First-principles data

crystal; space group; case; functional; remark; hole mass (harmonic mean over directions) [m_e]
rock-salt RbI; Fm-3m; -; DFT-LDA; -; 0.874
Ba2SrTi3O9; Cmmm; at 12 GPa; DFT (PBE); doubtful; 1.143
InB2P3; R3; -; PBE+D3; -; 0.348
TiZrO4; #115; under an applied pressure of 5 GPa; r2SCAN meta-GGA; doubtful; 1.205